DFT results

Calculations on Co at the (11-24)[1-100] symmetric tilt grain boundary in hcp Ru (substituting for Ru, 1.55 solute atoms per nm²) with PBEsol + Landauer transport (remark: the same calculation in r2SCAN missed its lab check on pure metals' clean boundaries; what a magnetic solute adds depends strongly on the functional; the functionals differ on the solute's moment; may not be converged; its magnetic state is unsure) yield a spin-up resistance-area product of 1.46 fΩ m² and a spin-down specific resistance of 1.46 fΩ m². With PBEsol + Landauer transport, we obtain for the Σ33 (714)[11-2] symmetric tilt grain boundary in CsCl-type RuAl (remark: the same calculation in r2SCAN missed its lab check on pure metals' clean boundaries; its magnetic state is unsure) a spin-up resistance-area product of 2.05 fΩ m² and a spin-down specific resistance of 2.05 fΩ m². Calculations on a symmetric Σ5 [001] tilt grain boundary on the (310) plane of CsCl-type NiAl containing Ti in place of Ni (1.29 solute atoms/nm²) with LDA + Landauer transport (remark: the same calculation in r2SCAN missed its lab check on pure metals' clean boundaries; what a magnetic solute adds depends strongly on the functional; the functionals differ on the solute's moment; may not be converged; its magnetic state is unsure) yield a spin-up resistance-area product of 1.90 fΩ m² and a spin-down specific resistance of 1.90 fΩ m². Calculations on molybdenum at the Σ5 [001](310) symmetrical tilt grain boundary in fcc copper (substitutional solute on the Cu site, 4.95 atoms nm⁻²) with LDA + Landauer transport (remark: the same calculation in r2SCAN missed its lab check on pure metals' clean boundaries; what a magnetic solute adds depends strongly on the functional; the functionals differ on the solute's moment; may not be converged; its magnetic state is unsure) yield a spin-up resistance-area product of 1.78 fΩ m² and a spin-down specific resistance of 1.78 fΩ m². Calculations on the bcc Mo(110) / 9 atomic planes of O-terminated monoclinic MoO2(010) / bcc Mo(110) junction (films in order from the bottom, supercell of 12/3/12 surface cells, strained ≤ 2.8% to match, close-packed rows of each film at 12° then 12° to those of the film below) with PBEsol + Landauer transport (remark: the same calculation in r2SCAN missed its lab check on sharp joins of pure metals; an idealized interface; a layer is distorted or partly rebuilt; its magnetic state is unsure; a lower structure may exist) yield a spin-up resistance-area product of 7.27 fΩ m² and a spin-down specific resistance of 7.27 fΩ m².